First-principles data

PBE+D3 gives rhombohedral GeN2Zn [No. 160] (at 10 GPa) a theoretical bandgap of 0.0 eV. Measurements on GeN2Zn (orthorhombic, Pna21) at ambient pressure find a band gap of 3.3 eV.

PBEsol predicts that rhombohedral Ge3O8Si [No. 148] (+2.4% biaxial strain in the (0001) plane, other dimensions held) (remark: doubtful) has a theoretical bandgap of 1.0 eV.

HSE06@PBE predicts that trigonal CdMg2O4Zn [No. 156] (P3m1 order with 10% unlike pairs) has a theoretical bandgap of 2.2 eV.

PBEsol gives orthorhombic N4NbTiZr2 [No. 65] (on the lattice of HfZr2NbN4) a theoretical bandgap of 0.0 eV.

HSE06@PBE gives triclinic GeHfN8Si2Zn4 [No. 1] a theoretical bandgap of 3.7 eV.

r2SCAN gives HgAl5 [P-6m2] a theoretical bandgap of 0.0 eV.

rSCAN predicts that ZrVSiGe [Pmm2] has a theoretical bandgap of 0.0 eV.

SCAN predicts that ReO3-type AlF3 (+3% uniaxial strain along [001], other dimensions held) has a theoretical bandgap of 8.3 eV. When unstrained AlF3 (R-3c) is measured, the band gap is 11.0 eV (approximate value).